Simulation summary

We ran RS-DDH on monoclinic Cd2MgSSeTe in Cm (under biaxial strain of +3% in the (001) plane) and found that its calculated band gap is 2.15 eV.
When HfPt<sub>2</sub>Au in I4/mmm (+0.5% isotropic strain within the (001) plane) is calculated with GGA-PBEsol (remark: without LO-TO splitting), the highest zone-center phonon is 150 cm⁻¹.
When Y2RuP in Amm2 is calculated with GGA-PBEsol (remark: without LO-TO splitting), the highest zone-center phonon is 323 cm⁻¹.
We ran GGA-PBEsol on YRu in P6<sub>3</sub>/mmc and found that its elastic constant C13 is 73.33 GPa, its elastic constant C33 is 282.3 GPa, its elastic constant C44 is 31.60 GPa, its Drude plasma energy (mean over directions) is 5.322 eV, its Drude plasma energy (in the basal plane) is 2.667 eV and its Drude plasma energy (along c) is 8.411 eV.
When Ag<sub>3</sub>Cl<sub>2</sub>At in Imm2 is calculated with r2SCAN+SOC, the volume is 29.8 Å³ per atom.
When BeCdGe2As4 in I-4 (-1% uniaxial strain along [001]) is calculated with GGA-PBEsol, the volume is 22.1 Å³ per atom.
We ran r²SCAN on GaAl5P6 in P3m1 and found that its lowest optical phonon at the zone centre (negative if imaginary) is 60.79 cm⁻¹, its mean lattice thermal conductivity at 300 K is 55.23 W/(m K), its lattice thermal conductivity across the c axis at 300 K is 66.99 W/(m K) and its mean lattice thermal conductivity at 300 K with a single isotope of each element is 55.86 W/(m K).
When GaAl<sub>4</sub>P<sub>5</sub> in I-4 is calculated with r²SCAN, the static dielectric constant is 9.9.
When RuPtGa<sub>2</sub> in Fm-3m is calculated with GGA-PBEsol, the phonon-limited resistivity at 300 K is 13.0 μΩ cm.
We ran GFN1-xTB (tight binding) on 3R-MoS<sub>2</sub> in R3m (+3% uniaxial strain parallel to [0001]) (remark: doubtful: it relaxed to a cell whose proportions differ from the given one's by over 8%) and found that its energy relative to the unstrained cell is 3.066 meV/atom and its uniaxial stress, positive in tension is 1.685 GPa.
When NaMgBN2 in I-4m2 is calculated with r²SCAN, the lattice constant a is 4.081 Å, the lattice constant c is 8.853 Å, the density is 1.940 g/cm³, the mean distance to the nearest neighbour is 1.692 Å, the shortest distance from B to its first shell of neighbours is 1.340 Å and the longest distance from B to its first shell of neighbours is 1.340 Å.
When Y2LaCu in P4mm is calculated with PET-OMat-S (machine-learned potential) (remark: without LO-TO splitting), the highest zone-center phonon is 129 cm⁻¹.